With r2SCAN+rVV10, we obtain for the ligand transfer F* + Hacac → acac* + HF, which hands acac to a top In atom (originally bonded to 3 O and 3 F) on fluorinated (111) facet of bixbyite In2O3 carrying 3.4 F per square nanometre (1.78 nm² cell) (remark: the ligand ends on another atom) a O-In distance in the product between the atoms that were meant to bond of 3.85 Å.